| Crystal | Symmetry | System | Theory | Result |
|---|---|---|---|---|
| Hf2ZnN | P63/mmc, #194 | 4.5 GPa | hybrid DFT (HSE06) | density of states within about 0.2 eV of the Fermi energy 0.269 states/eV per atom |
| SrIn2P2 | R-3m | - | DFT (LDA) | formation energy -0.65 eV/atom |